First-principles data

According to PBEsol+D4, AlB4N5 [R3m, No. 160] has an electron band mass of 0.50 mₑ. At the r2SCAN meta-GGA level, CsLiPdH2 [I4mm] shows an electron band mass of 0.36 mₑ. At the DFT (PBEsol) level, GaBNP [P3m1, No. 156] ((0001)-plane biaxial strain: -3.6%) shows an electron band mass of 0.24 mₑ. According to TPSS, BaSrCa2Si2 [Pmn21] has an electron band mass of 0.21 mₑ. According to DFT (PBEsol), Cs2AuH5 [I4mm] has an electron band mass of 0.75 mₑ. According to MGGAC, ordered CsCl0.2I0.8 [Immm, No. 71] has an electron band mass of 0.43 mₑ. At the DFT (PBEsol) level, Ag2ZnSiSe4 [Pmn2_1, No. 31] shows an electron band mass of 0.09 mₑ. According to r2SCAN+rVV10, AgFe2IO6 [R3, No. 146] (remark: doubtful) has an electron band mass of 7.34 mₑ. At the DFT (PBEsol) level, Y3Sc2GaN6 [P3m1, No. 156] (remark: doubtful: the gap is so narrow that the bands may be inverted) shows an electron band mass of 0.24 mₑ. At the HSE06 hybrid DFT level, Mg4GeSe5 [I4/m, No. 87] shows an electron band mass of 0.15 mₑ. At the TASK level, CaBiS2Br [C2/m, No. 12] shows an electron band mass of 0.49 mₑ. According to DFT (PBEsol), Cd4Al2AsPN8 [Pm, No. 6] has an electron band mass of 0.22 mₑ.